At the r2SCAN meta-GGA level, Mn2CrTiS6 [C2] shows a ρ of 3.63 g/cm³, a formation energy with respect to competing phases of 37 meV atom⁻¹ and an atomisation energy per atom of 4.38 eV/atom.
According to r2SCAN meta-GGA, AuCd [I2_13] has a ρ of 12.85 g/cm³, a formation energy with respect to competing phases of 64 meV atom⁻¹, an atomisation energy per atom of 2.40 eV/atom and a density of states at the Fermi energy of 0.22 per eV per atom. As measured, AuCd (trigonal, P31m) has a density of 14.02 g/cm³ (298 K, X-ray density, X-ray diffraction).
According to r2SCAN+rVV10, Ba2Ca [P-3m1] has a ρ of 3.12 g/cm³, an atomisation energy per atom of 2.18 eV/atom and a density of states at the Fermi energy of 0.989 per eV per atom.
At the r2SCAN+rVV10 level, InTeF7 [P21] shows a ρ of 4.56 g/cm³, a formation energy with respect to competing phases of 27 meV atom⁻¹ and an atomisation energy per atom of 3.76 eV/atom.